First-principles data

With HSE06 ΔSCF on r²SCAN geometries, we obtain for the B_Ga–As_Ga complex in zinc-blende GaAs (charge 0, atom: B with 4 As at 2.10 to 2.18 Å, part of the defect) (remark: such values missed their lab check, which had only other elements; one k-point can split like atoms by about 0.3 eV) a B 1s XPS chemical shift vs. B on the Ga site (q = 0) of -0.28 eV.